At the r²SCAN on rescaled PBEsol geometries level, a suspended 1.48 nm diameter [100]-oriented nanowire of Pt (space group Fm-3m) (45 atoms per repeat, 300 K, current along the wire) (remark: not checked against measurements; the k-mesh may miscount a channel) shows a ballistic-limit conductance (chemical potential shift Δμ = -0.2 eV) of 21.0 G₀, a ballistic-limit conductance (chemical potential shift Δμ = -0.1 eV) of 22.3 G₀, a ballistic-limit conductance (chemical potential shift Δμ = +0.1 eV) of 21.1 G₀ and a ballistic-limit conductance (chemical potential shift Δμ = +0.2 eV) of 22.3 G₀. According to PBEsol on rescaled r²SCAN geometries, a suspended 1.15 nm diameter [100]-oriented nanowire of RhSi (space group P2₁3) (38 atoms per repeat, as Rh19Si19, 300 K, current along the wire) (remark: not checked against measurements) has a ballistic-limit conductance (chemical potential shift Δμ = -0.2 eV) of 3.85 G₀, a ballistic-limit conductance (chemical potential shift Δμ = -0.1 eV) of 3.73 G₀, a ballistic-limit conductance (chemical potential shift Δμ = +0.1 eV) of 3.31 G₀ and a ballistic-limit conductance (chemical potential shift Δμ = +0.2 eV) of 3.87 G₀. According to PBEsol on rescaled r²SCAN geometries, a free-standing 0.48 nm diameter [2-1-10] nanowire of TaSi2 (space group P6222) (6 atoms per repeat, as Ta2Si4, 300 K, current along the wire) (remark: not checked against measurements; partly reconstructed from the ideal cut; gapped, so only thermal carriers conduct and the value is very unsure) has a G_ball of 0.780 G₀, a G_ballistic/A of 0.335 ×10¹⁵ S/m², an area-normalized ballistic conductance relative to bulk of 0.897 and a fraction of bulk conductivity at the same constant scattering time of 0.803. At the DFT (r2SCAN) level, a suspended 0.65 nm diameter [100]-oriented nanowire of Ir (space group Fm-3m) (9 atoms per repeat, 300 K, current along the wire) (remark: not checked against measurements; magnetic here, unlike the bulk, perhaps spuriously; functionals differ widely on its moments; its moments gain little, and may vanish with more k-points; a lower magnetic state may have been missed) shows a G_ball of 3.48 G₀, a G_ballistic/A of 0.808 ×10¹⁵ S/m², an area-normalized ballistic conductance relative to bulk of 0.399, a fraction of bulk conductivity at the same constant scattering time of 0.200 and a ratio of majority-spin to total ballistic conductance of 44 %. At the DFT (r2SCAN) level, a suspended 0.81 nm diameter [100]-oriented nanowire of NbAs (space group I4₁md) (10 atoms per repeat, as Nb5As5, 300 K, current along the wire) (remark: not checked against measurements; very sensitive to the Fermi level) shows a ballistic-limit conductance (chemical potential shift Δμ = -0.2 eV) of 2.24 G₀, a ballistic-limit conductance (chemical potential shift Δμ = -0.1 eV) of 2.01 G₀, a ballistic-limit conductance (chemical potential shift Δμ = +0.1 eV) of 3.77 G₀ and a ballistic-limit conductance (chemical potential shift Δμ = +0.2 eV) of 3.97 G₀. According to PBEsol + non-self-consistent spin-orbit coupling on rescaled r²SCAN geometries, a suspended 1.18 nm diameter [111]-oriented nanowire of AlPt (space group P2₁3) (64 atoms per repeat, as Al32Pt32, 300 K, current along the wire) (remark: not checked against measurements; the k-mesh may miscount a channel) has a ballistic-limit conductance (chemical potential shift Δμ = -0.2 eV) of 2.91 G₀, a ballistic-limit conductance (chemical potential shift Δμ = -0.1 eV) of 2.72 G₀, a ballistic-limit conductance (chemical potential shift Δμ = +0.1 eV) of 2.42 G₀ and a ballistic-limit conductance (chemical potential shift Δμ = +0.2 eV) of 2.46 G₀. According to PBEsol on rescaled r²SCAN geometries, a suspended 0.6 nm diameter [2-1-10]-oriented nanowire of WC (space group P-6m2) (8 atoms per repeat, as W4C4, 300 K, current along the wire) (remark: not checked against measurements) has a ballistic-limit conductance (chemical potential shift Δμ = -0.2 eV) of 3.56 G₀, a ballistic-limit conductance (chemical potential shift Δμ = -0.1 eV) of 5.03 G₀, a ballistic-limit conductance (chemical potential shift Δμ = +0.1 eV) of 2.79 G₀ and a ballistic-limit conductance (chemical potential shift Δμ = +0.2 eV) of 3.84 G₀. According to RPBE on rescaled r²SCAN geometries, a suspended 0.58 nm diameter [110]-oriented nanowire of MoSi₂ (space group I4/mmm) (9 atoms per repeat, as Mo3Si6, 300 K, current along the wire) (remark: not checked against measurements; partly reconstructed from the ideal cut; gapped, so only thermal carriers conduct and the value is very unsure) has a G_ball of 0.0513 G₀, a G_ballistic/A of 0.0147 ×10¹⁵ S/m², an area-normalized ballistic conductance relative to bulk of 0.127 and a fraction of bulk conductivity at the same constant scattering time of 0.0489.